DFT results

[r2SCAN] Σ55 (756)[11-2] symmetric tilt grain boundary in fcc Ir (remark: not checked against measurements): work of separation = 4.01 J/m²
[PBEsol] Σ31 (651)[-111] symmetric tilt grain boundary in fcc Rh (remark: not checked against measurements): work of separation = 4.30 J/m²